1. SrRuO3/t-PbTiO3 (P4mm)/SrRuO3 (001) junction with RuO2-terminated electrodes at zero bias (short circuit), 17 cation planes thick, ending in PbO, cubic perovskite SrRuO3 strained to fit the film, abrupt single-domain model, with Sr in place of all the outermost cations at its top interface, polarized toward the top interface: r2SCAN+rVV10 (remark: not checked against measurements) out-of-plane lattice strain in the center of the film relative to bulk under the same in-plane strain -3.7 %, mean bulk cation–anion polar displacement along the out-of-plane direction 0.41 Å